{"compound": "(100) face of silicon in the 2×1 reconstruction, with each dimer passivated by one NH2 and one H and NH2 confined to one side of the row", "system": "etch step (*Si)2(*SiH)Si(NH2) + H2O(g) → (*Si)2Si(NH2)(OH) + *SiH2 (H2O breaking the Si-Si dimer bond), cell area 1.18 nm²", "method": "r2SCAN+rVV10", "remark": "its k-points omit Γ, so the gap may be too wide", "highest occupied level of the slab relative to the vacuum level before reaction [eV]": -4.54, "position of the slab's lowest empty level prior to reaction, with the vacuum level set to zero [eV]": -3.02, "highest occupied energy level of the slab relative to vacuum after the reaction step and removal of any gaseous product [eV]": -4.45, "lowest unoccupied eigenvalue of the reacted slab, referenced to the vacuum level, with no gas-phase products present [eV]": -2.88}
{"compound": "protonolysis reaction GeCl(OH)3(g) + H2O(g) → Ge(OH)4(g) + HCl(g)", "method": "ωB97X-D3(BJ)", "length of the new germanium–oxygen bond in the first reaction product [Å]": 1.76, "Mayer bond order of the first product's new germanium–oxygen bond": 1.13, "q_Ge (Hirshfeld, product 1) [e]": 0.64, "length of the newly formed H–Cl bond in the second product [Å]": 1.28, "H-Cl Mayer BO (bond formed, product 2)": 0.99}
{"compound": "gas-phase dissociative ionization e⁻ + MnCp(CO)(SMe2) → MnCp(CO) + Me2S⁺ + 2 e⁻", "method": "PBE0-D3(BJ)//ωB97X-D3(BJ)", "remark": "not checked against measurements", "thermochemical threshold at 0 K [eV]": 9.08}
{"compound": "Ge–O bond cleavage by HCl in the germanium silicate cluster model GeF3-OSi(OH)3 in aqueous solution", "system": "microsolvated by 3 additional H2O, c(preassociated etchant) = 1 mol/L, associative path", "method": "ωB97M-V/C-PCM//B3LYP-D4", "remark": "this method missed its lab check", "Gibbs free energy of the reactant complex relative to the separated reactants at 25 °C [kJ/mol]": 32.6, "Gibbs free energy at 25 °C of adduct intermediate Int1 referenced to the infinitely separated reactants [kJ/mol]": -26.3, "Gibbs free energy of TS2 (Ge–O bond formation) relative to the separated reactants at 25 °C [kJ/mol]": -17.9, "Gibbs free energy of the second intermediate (adduct) relative to the separated reactants at 25 °C [kJ/mol]": -31.0, "Int3 adduct free energy vs. free reactants (25 °C) [kJ/mol]": -40.7, "Gibbs free energy change from the separated reactants to the fourth intermediate (an adduct) at 25 °C [kJ/mol]": -15.2}
{"compound": "β-Si3N4(0001) functionalized with 6.0 NH2 and 6.0 NH per square nanometer", "system": "reaction Al-N-H* + Ti(NMe2)4 → Al-N-Ti(NMe2)3* + HNMe2 (next cycle's ligand exchange; following N-H* + AlMe3 → N-AlMe2* + CH4 and then N-AlMe2* + NH3 → N-AlMe(NH2)* + CH4 and then N-AlMe(NH2)* + NH3 → N-Al(NH2)2* + CH4; the grafted Al is bonded to one N and two NH2 of the surface), cell area 1.50 nm²", "method": "RPBE//r2SCAN+rVV10", "remark": "not checked against measurements", "adsorption energy E_ads of the reactant (negative = exothermic) [eV]": 0.97, "E_rxn (non-interacting reactants to non-interacting products) [eV]": 0.59, "reaction energy ΔE from non-interacting reactants to adsorbed products, desorption not included [eV]": 1.02, "gaseous product desorption energy [eV]": -0.43}
{"compound": "α-cristobalite SiO2(101) with 4.9 single silanols per nm²", "system": "band of the wag of OH2 bonded to Mg (mixed with the rock of OH2 bonded to Mg; skeletal bend at Si bonded to four O; one mode per cell) at the reacting site before the step Mg-O-H* + Hf(NMe2)4 → Mg-O-Hf(NMe2)3* + HNMe2 (earlier: MgCp2 binds at O-H and loses Cp as CpH, then H2O replaces the grafted group's Cp with OH, releasing CpH), 1.6 nm² cell", "method": "rev-vdW-DF2", "remark": "not checked against measurements; other bonds also changed, which the equation doesn't show", "IR intensity per cell with the field normal to the surface [km/mol]": 25}
{"compound": "reaction Ni(PF3)4(g) + SiH3Cl(g) → NiSi(s) + 4 PF3(g) + H2(g) + HCl(g)", "method": "CCSD(T) with measured sublimation enthalpies and rev-vdW-DF2's formation energy of the solid", "ΔrH(298 K) [eV]": 1.31}
{"compound": "Ge(110):H (1 H per top Ge)", "system": "etch step (*Ge)(*GeH)2Ge(OH) + H2O(g) + H2O(g) → (*Ge)(*GeH)Ge(OH)2 + *GeH2 + H2O(g) (H2O breaking the Ge-Ge chain bond, with a second H2O as the proton's relay), cell area 1.36 nm²", "method": "transition-state theory on rev-vdW-DF2//r2SCAN+rVV10", "remark": "r2SCAN+rVV10 missed its lab check on barriers; a lower path may exist", "log10 of the rate constant in s⁻¹ for passage from the adsorbed state through the TS at 25 °C": -23.7, "log10 of the rate constant in s⁻¹ for passage from the adsorbed state through the TS at 250 °C": -8.8, "log10 of the rate constant in s⁻¹ for passage from the adsorbed state through the TS at 600 °C": -0.8}
{"compound": "single W adatom on Ge-substituted Mo(110) (Ge in 1/4 of the top layer)", "method": "transition-state theory on RPBE with r2SCAN+rVV10's prefactor", "remark": "not checked against measurements; the added element's arrangement is assumed", "k_hop per path along the easiest direction (T = 25 °C) [s⁻¹]": 2.4e-05, "k_hop per path along the easiest direction (T = 100 °C) [s⁻¹]": 0.061, "k_hop per path along the easiest direction (T = 250 °C) [s⁻¹]": 460, "k_hop per path along the easiest direction (T = 400 °C) [s⁻¹]": 64000}
{"compound": "fluorinated monoclinic HfO2(-111), with 18.3 F per nm²", "system": "C atom (bonded to H, 2 C and Mg; C-C 1.42 Å, C-Mg 2.31 Å; one of 5 alike) of intact adsorbed MgCp2, coverage 0.76 per nm²", "method": "r2SCAN ΔSCF on r2SCAN+rVV10 geometries", "remark": "its lab check passed, but had no case like this; the surface is metastable, as it has a lower form; partly dissociated, with a bond stretched by over 18%; a bond of the surface opens", "C 1s BE (vs. E_vac of the adsorbate-free surface, one-point calibration to experiment) [eV]": 290.62}
{"compound": "initially bare Au(100), after adsorbing 17.8 Cl per nm²", "system": "removal of one surface atom as AuCl2(g), 1.34 nm² cell", "method": "rev-vdW-DF2//r2SCAN+rVV10", "remark": "not checked against measurements; a lower structure may exist; a rebuilt layer, which a real surface needn't reach; an upper bound", "lowest-energy removal cost among the sites examined, any ligands taken off the surface [eV]": 1.46}
{"compound": "amorphous HfO2 on amorphous In3GaZn2O8", "system": "O vacancy with added 2 H (charge +4; 2.1 Å into the amorphous In3GaZn2O8 from the interface; nearest its centre are H at 1.5 Å, H at 1.6 Å and O at 1.9 Å) in a stack", "method": "PBEsol on HSE06 geometries", "remark": "atoms' shifts narrowly missed their lab check; one small model of the interface; includes a wider rearrangement of the stack; the passivant doesn't stay bonded at the defect", "initial-state ΔBE(Ga 2p) due to the defect (single atom, higher ΔBE of 2 site types 3.1 Å from defect center) [eV]": 0.81, "initial-state In 3d binding energy shift due to the defect, for a single atom 3.7 Å from the defect centre [eV]": 0.82, "initial-state O 1s binding energy shift due to the defect, for a single atom 3.7 Å from the defect centre [eV]": 0.76, "initial-state O 1s binding energy shift due to the defect, for a single atom 3.8 Å from the defect centre [eV]": 1.44, "defect-induced Zn 2p core-level binding energy shift (initial-state approximation, single atom at 3.8 Å from the defect centre, lower-valued of 2 groups there) [eV]": 0.47, "initial-state ΔBE(Zn 2p) due to the defect (single atom, higher ΔBE of 2 site types 3.8 Å from defect center) [eV]": 0.89}
{"compound": "polar orthorhombic (Pca21) Hf0.5Zr0.5O2 with C on 3.12% of the anion sites and compensating vacancies on 3.12% of the O sites", "system": "stress-free, one quasi-random Hf16Zr16C2O60 cell", "method": "r2SCAN+rVV10", "average low-frequency dielectric constant at constant strain": 24.4, "clamped static relative permittivity along a (long axis)": 21.0, "low-frequency dielectric constant along [010], clamped cell": 25.5, "polar-axis (c) static dielectric constant, strain-clamped": 26.6}
{"compound": "gaseous Rh(acac)(cod)", "system": "name: (acetylacetonato)(1,5-cyclooctadiene)rhodium", "method": "binary-encounter-Bethe (BEB) theory on G0W0 levels//ωB97X-D3(BJ)", "remark": "not checked against measurements", "total electron ionization cross section at 50 eV [Å²]": 43.9, "total electron ionization cross section at 70 eV [Å²]": 46.2, "total electron ionization cross section at 100 eV [Å²]": 45.0, "total electron ionization cross section at 200 eV [Å²]": 35.9, "total electron ionization cross section at 500 eV [Å²]": 21.2, "total electron ionization cross section at 1000 eV [Å²]": 12.9}
{"compound": "RuTi", "space_group": "#221", "system": "N(i) diffusion, exposed to NH3 and H2 at 1 bar each, extrapolated from infinite dilution, ignoring compound formation", "method": "RPBE + harmonic transition-state theory on rescaled r2SCAN geometries and vibrations", "remark": "not checked against measurements; beyond the dilute limit, so only a formal value", "log10 permeability in atoms/(m·s) at 800 °C": 12.2}
{"compound": "RhH(CO)4 adsorbed on Rh(111) precovered with 6.0 CO per nm²", "system": "1.01 nm² cell", "method": "rev-vdW-DF2", "remark": "this method missed its lab check on clean surfaces; a ligand is bound by another atom than usual; an adsorbed state may be short-lived; it may split as it lands", "ΔE_ads (negative for stable adsorption) [eV]": -3.20}